Computed values

RPBE on r2SCAN geometries gives Mn migration by the vacancy mechanism in V2N in P-31m (on V's site, paired with a vacancy of V) (remark: the same calculation in r2SCAN missed its lab check) a Q at fixed vacancy concentration of 2.04 eV.
r2SCAN+rVV10 predicts that La-doped, O-deficient tetragonal HfO2 (P42/nmc) with La on 12.5% of cation sites and compensating vacancies on 3.12% of O sites (0% biaxial strain relative to the polar phase's (111) plane, lowest-energy orientation for this phase, one Hf28La4O62 SQS cell) (remark: this method missed its lab check; the tetragonal cell is distorted, and is tetragonal only on average; nearer to cubic than to tetragonal) has a total energy difference with respect to the Pca2_1 ferroelectric film of -14.4 meV per formula unit.
RPBE//rev-vdW-DF2 predicts that the reaction CH3C(CH2)NH2* → CH3C(CH)NH2* + H* on Co/Si-terminated CoSi2(110) has a reaction barrier measured from the adsorbed reactant of 1.32 eV and a transition-state energy referenced to the vapour-phase reactant of 0.66 eV.
r²SCAN predicts that a La-for-Zr substitution neighboring a N-for-O substitution in ordered Hf0.5Zr0.5O2 in Pc, #7 (polar orthorhombic phase, alternating Hf and Zr (001) planes, +2 charge state, 3-fold coordinated O site, C1 symmetry) has an interatomic distance d_N–O from the defect N, averaged over 2 adjacent O atoms of 1.469 angstrom and a net μ_spin of 0 μB.
PBEsol ΔSCF on r2SCAN+rVV10 geometries predicts that a C atom (in C9H24N3Zr; bonded to 2 H, N and C; one of 3 alike) of the adsorbed product of the step O-H* + Zr(NEtMe)4 → O-Zr(NEtMe)3* + HNEtMe on hydroxyl-terminated α-Al2O3(0001) at a bridging OH coverage of 15.3 nm⁻² (coverage 0.73 × 10¹⁴ cm⁻²) (remark: its lab check passed, but had no case like this; the product may have lower forms) has a BE(C 1s) relative to E_vac of the surface prior to adsorption (single-line experimental calibration) of 289.38 eV.
rev-vdW-DF2//r2SCAN+rVV10 gives the ligand transfer F* + SiCl2(CH3)2 → Cl* + SiFCl(CH3)2, which hands Cl to a top Y atom (originally bonded to 3 O and 3 F) on fluorinated bixbyite Y2O3(111), with 3.1 F per nm² (1.94 nm² cell) (remark: not checked against measurements; the reagent may bind far more strongly at the surface's O) an adsorption energy before reaction (negative if bound) of -0.68 eV.
PBEsol ΔSCF on r2SCAN geometries predicts that a substitutional Bi atom neighboring a substitutional Sn atom in Ge (at the measured lattice, charge +1, atom: Sn with 3 Ge at 2.57 Å and 1 Bi at 2.81 Å, part of the defect) (remark: such values missed their lab check, which had only other elements; one k-point can split like atoms by about 0.3 eV) has a Sn 3d core-level binding energy shift relative to substitutional Sn on the Ge site in charge state 0 of 0.33 eV.
r²SCAN gives an additional He atom in a-WN (in one cell, at the most stable site, with nearby atoms N 2.33, N 2.40, N 2.44, W 2.45, N 2.48, N 2.60, N 2.63, N 2.64, W 2.93, W 2.98, W 3.07, W 3.07, W 3.12 Å away) (remark: a learned potential made the glass) a wavenumber of the lowest of three localised helium modes in a rigid host of 273 cm^-1, a frozen-host He vibrational frequency ν_2 (second of three in ascending order) of 400 cm^-1 and a He vib. freq. (highest of 3, fixed host) of 521 cm^-1.